DFT results

Compound & Case & Theory & Remark & Thermochemical threshold energy at 0 K [eV] \\
\hline
reaction AlBr$_{3}$(C$_{2}$H$_{4}$)(g) + e⁻ → AlBr$_{2}$(C$_{2}$H$_{4}$)(g) + Br⁻(g) & - & CCSD(T)//ωB97X-D3(BJ) & not checked against measurements & 0.46 \\
gas-phase ion-pair formation e⁻ + c-C2H4O → C2H3O⁺ (SMILES [CH]1CO1) + H⁻ + e⁻ & parent molecule: ethylene oxide & B2GP-PLYP-D3(BJ)//ωB97X-D3(BJ) & not checked against measurements & 11.34 \\
gas-phase electron-impact dissociative ionization Ir(CO)(NO) + e⁻ → CO⁺ + Ir(NO) + 2e⁻ & - & PBE0-D3(BJ)//ωB97X-D3(BJ) & not checked against measurements & 16.72 \\
gas-phase dissociative electron attachment e⁻ + AlMe2(NSi2H6) → AlMe2⁻ + NSi2H6 & - & CCSD(T)//ωB97X-D3(BJ) & not checked against measurements & 4.07 \\
gas-phase dissociative ionization e⁻ + ZrCp(NH2) → ZrCp + NH2⁺ + 2 e⁻ & - & r2SCAN-D4//ωB97X-D3(BJ) & not checked against measurements; a ground state's spin is unsure & 15.30 \\
the gas-phase dissociative electron attachment e⁻ + SnHCl3 → SnCl3 + H⁻ & - & B2GP-PLYP-D3(BJ)//ωB97X-D3(BJ) & not checked against measurements & 2.33 \\
ionizing electron–Mg(O$_{2}$CH) collision yielding neutral Mg, a rearranged O$_{2}$CH cation and 2 free electrons in the gas phase & - & B2GP-PLYP-D3(BJ)//ωB97X-D3(BJ) & not checked against measurements & 11.23 \\
the gas-phase dissociative electron attachment e⁻ + CH2=NH → CH2⁻ + NH & parent molecule: methanimine & B2GP-PLYP-D3(BJ)//ωB97X-D3(BJ) & not checked against measurements & 6.05 \\
the gas-phase dissociative ionization e⁻ + Zr(NEtMe)3 → Zr(NEtMe)2⁺ (rearranged) + NEtMe + 2 e⁻ & - & ωB97M-V//ωB97X-D3(BJ) & not checked against measurements & 8.85 \\
the gas-phase dissociative ionization e⁻ + Ti(NCO)(OMe)3 → Ti(OMe)3⁺ + NCO + 2 e⁻ & - & ωB97M-V//ωB97X-D3(BJ) & not checked against measurements & 10.98 \\
Cl⁻ formation from gaseous PtCl2(CO) by electron-induced ion-pair dissociation, leaving PtCl(CO)⁺ & - & r2SCAN-D4//ωB97X-D3(BJ) & not checked against measurements & 9.04 \\
dissociative electron capture by gaseous Al(NH$_{2}$)$_{3}$ to form the Al(NH$_{2}$)$_{2}$⁻ anion and neutral NH$_{2}$ & - & PBE0-D3(BJ)//ωB97X-D3(BJ) & not checked against measurements & 3.44 \\